First-principles data

Formula; Space group; System; Functional; Remark; Result
triclinic Ni2Pt3; No. 2; point defect Ga_i; r2SCAN; with one Ni atom pushed out of its site; relaxation volume of one Ga interstitial 18.1 Å³
wurtzite CdTe; No. 186; point defect Ga_i; r2SCAN+rVV10; -; "relaxation volume of one Ga interstitial 20.5 Å³; change in total cell magnetisation on addition of one gallium atom 0.00 Bohr magnetons"
cubic Mo3Zn3N; No. 227; point defect Ga_i; r2SCAN; with one Zn atom pushed out of its site; relaxation volume of one Ga interstitial 19.8 Å³
D88 Zr5Si3; -; point defect Ga_i; r2SCAN; with one Si atom pushed out of its site; relaxation volume of one Ga interstitial 16.3 Å³
tetragonal Fe4Pt; No. 87; point defect Ga_i; r2SCAN; -; "relaxation volume of one Ga interstitial 23.6 Å³; change in total cell magnetisation on addition of one gallium atom -0.94 Bohr magnetons"
triclinic Gd3Y13O24; No. 1; point defect Ga_i; r2SCAN; -; "relaxation volume of one Ga interstitial 18.1 Å³; change in total cell magnetisation on addition of one gallium atom -1 Bohr magnetons"
tetragonal Fe4AlSi3; No. 123; point defect Ga_i; r2SCAN; with one Fe atom pushed out of its site; relaxation volume of one Ga interstitial 29.3 Å³